r2SCAN predicts that the (001) BaMn$_2$N$_2$ surface in I4/mmm, no. 139 (remark: may be polar) has a surface energy of 1.34 J/m².

r2SCAN gives the (111) NbMn$_6$AlC$_2$ surface in Fm-3m, no. 225 a surface energy of 2.15 J/m².

r2SCAN gives the (10-11) TiV$_2$Co$_9$ surface in P-3m1, no. 164 a surface energy of 2.68 J/m².

r2SCAN predicts that the (11-24) BaAgAs surface in P6$_3$/mmc, no. 194 has a surface energy of 0.67 J/m².

r2SCAN predicts that the (120) BaSrCa$_2$Si$_2$ surface in Pmn2$_1$, no. 31 has a surface energy of 0.75 J/m².

r2SCAN predicts that the (11-20) CuNiO$_3$ surface in R3c, no. 161 (remark: may be polar) has a surface energy of 1.40 J/m².

r2SCAN+rVV10 predicts that the (210) rock-salt lead polonide surface has a surface energy of 0.39 J/m².

r2SCAN predicts that the (10-11) surface of TiWN2 in P63/mmc has a surface energy of 1.47 J/m².